Calculated properties

Al6Ni6Ti (Immm, No. 71) | DFT (r2SCAN) | maximum ρλ over the transport axes: 28.2 ×10⁻¹⁶ Ω m² | transport spin polarization P_t: -4 %